Calculated properties

According to rev-vdW-DF2, NH2/Mo(110) with 2.3 EtCp nm⁻² preadsorbed (1.75 nm² surface supercell) has a net Bader charge on the adsorbate of -0.51 e, a work function change on adsorption of -0.01 eV and a highest harmonic wavenumber of the adsorbate of 3365 cm-1.